DFT results

LDA predicts that a (001) slab of low cristobalite (silica) (5.3 Å film) (remark: doubtful: it includes the strain energy of another functional's geometry) has a surface energy per unit area of 2.18 J/m². As measured, SiO2 (phase not stated) has a mean surface energy of 0.287 J/m² (surface free energy in vacuo).

PET-OMAD-S (machine-learned potential) gives Y6GaB2Pb in P4/mmm a cell volume per atom of 24.3 Å³/atom.